DFT results

Within r2SCAN+rVV10, a gain peak (mostly the antisymmetric deformation of CH3 bonded to Si) in the infrared difference spectrum (after less before, reacting groups only, field normal to the surface, 20 cm-1 line width) of the step O-H* + SiMe3(NMe2) → O-SiMe3* + HNMe2 on Si(111)–OH at 100% coverage of the Si atop sites (1.2 nm² cell) (remark: not checked against measurements; an idealized termination; the product may have lower forms) is found to have an IR intensity gain per cell, expressed as a single line of equal peak height of 8.1 km/mol. Within r2SCAN+rVV10, a gain peak (mostly the O-H stretch of hydrogen-bonded OH bonded to Si) in the infrared difference spectrum (after less before, reacting groups only, field normal to the surface, 20 cm-1 line width) of the step O-HfCl3* + tBuOH → O-HfCl2(OtBu)* + HCl (earlier: HfCl4 binds at O-H and loses Cl as HCl) on α-cristobalite SiO2(101) with 4.9 single silanols per nm² (1.6 nm² cell) (remark: not checked against measurements; the product may have lower forms) is found to have an IR intensity gain per cell, expressed as a single line of equal peak height of 240 km/mol. A gain peak (mostly the bend of CH bonded to two C and Ru; the lower in wavenumber of 2 such) in the infrared difference spectrum (after less before, reacting groups only, field normal to the surface, 20 cm-1 line width) of the step Ru(EtCp)2 → C14H17Ru* + H* (Ru(EtCp)2 dissociates at a C-H bond of an ethyl's CH3) on Ir(111) with 0.25 ML of O in fcc hollows, (2×2) (1.0 nm² cell) was studied in r2SCAN+rVV10 (remark: not checked against measurements; the product may have lower forms), where its IR intensity gain per cell, expressed as a single line of equal peak height equals 1.4 km/mol. A gain peak (mostly the O-H stretch of weakly hydrogen-bonded OH bonded to Si) in the infrared difference spectrum (after less before, reacting groups only, field normal to the surface, 20 cm-1 line width) of the step O-H* + Hf(NMe2)4 → O-Hf(NMe2)3* + HNMe2 on OH-terminated 4H-SiC(0001) (one OH per surface Si atom) (1.0 nm² cell) was studied in r2SCAN+rVV10 (remark: not checked against measurements; an idealized termination; the product may have lower forms), where its IR intensity gain per cell, expressed as a single line of equal peak height equals 20 km/mol. A gain peak (mostly the antisymmetric C-H stretch of CH3 bonded to Ga) in the infrared difference spectrum (after less before, reacting groups only, field normal to the surface, 20 cm-1 line width) of the step GaMe3 → GaMe2* + Me* on Ru(0001) with no preadsorbed species (1.0 nm² cell) was studied in r2SCAN+rVV10 (remark: not checked against measurements; the product may have lower forms), where its IR intensity gain per cell, expressed as a single line of equal peak height equals 3.7 km/mol. A gain peak (mostly the Mo-N stretch of N bonded to Mo and Si) in the infrared difference spectrum (after less before, reacting groups only, field normal to the surface, 20 cm-1 line width) of the step N-MoF5* + N2H4 → N-MoF4(NHNH2)* + HF (earlier: MoF6 binds at N-H and loses F as HF; one surface proton had also moved) on NH2/NH-terminated β-Si3N4(0001) (6.0 NH2 nm⁻², 6.0 NH nm⁻²) (1.5 nm² cell) was studied in r2SCAN+rVV10 (remark: not checked against measurements; the product may have lower forms), where its IR intensity gain per cell, expressed as a single line of equal peak height equals 130 km/mol. A gain peak (mostly the O-H stretch of hydrogen-bonded OH bonded to two Zn) in the infrared difference spectrum (after less before, reacting groups only, field normal to the surface, 20 cm-1 line width) of the step O-SiH2(NEt2)* + H2O → O-SiH2(OH)* + HNEt2 (earlier: SiH2(NEt2)2 binds at O-H and loses NEt2 as HNEt2) on amorphous InGaZnO4 with 6.9 OH per nm² (1.2 nm² cell) was studied in r2SCAN+rVV10 (remark: not checked against measurements; one small patch, and a learned potential made the glass; the product may have lower forms), where its IR intensity gain per cell, expressed as a single line of equal peak height equals 26 km/mol.